r2SCAN gives CaBi4Ti4O15 (Cmc21) a bulk elastic modulus of 93 GPa.